First-principles data

Calculations on SnAlAg₆ [P4/mmm, tetragonal] with r²SCAN yield a states at the Fermi level per eV per atom of its element (Ag 4d) of 0.051, a states at the Fermi level per eV per atom of its element (Al 3p) of 0.49, a states at the Fermi level per eV per atom of its element (Sn 5s) of 0.075 and a states at the Fermi level per eV per atom of its element (Sn 5p) of 0.64.
With r²SCAN+rVV10 shifted to the HSE06 gap, we obtain for AlRb₆Sb₃ [P2₁/m, monoclinic] a refractive index at long wavelengths of 2.60, an electronic permittivity of 6.76, a refractive index at 589 nm of 2.79, a birefringence at long wavelengths of 0.408, a birefringence at 589 nm of 0.440 and an onset of direct absorption at 1 per μm of 1.36 eV.
Calculations on PdFeYGe₂ [I4̄m2, tetragonal] with r²SCAN yield a states at the Fermi level per eV per atom of its element (Y 4d) of 0.53, a states at the Fermi level per eV per atom of its element (Fe 3d) of 0.89, a states at the Fermi level per eV per atom of its element (Pd 4d) of 0.13, a states at the Fermi level per eV per atom of its element (Ge 4s) of 0.008 and a states at the Fermi level per eV per atom of its element (Ge 4p) of 0.13.
Calculations on VTaGaO₆ [P4₂nm, tetragonal] with r²SCAN+U shifted to the HSE06 gap yield a refractive index at long wavelengths of 2.25, an electronic permittivity of 5.06, a refractive index at 589 nm of 2.33, a birefringence at long wavelengths of 0.049, a birefringence at 589 nm of 0.043 and a Abbe number of 20.